Simulation summary

According to HSE, Ag$_{2}$P$_{2}$Si (I$\bar{4}$2d, tetragonal) has a theoretical band gap E$_{g}$ of 0.7 eV. At the HSE level, Rb4In2S5 (P-1) shows a theoretical band gap E$_{g}$ of 3.1 eV.